DFT results

According to DFT-PBEsol, hexagonal In2AuNi3 in P6/mmm has a heat of formation of -0.05 eV/atom.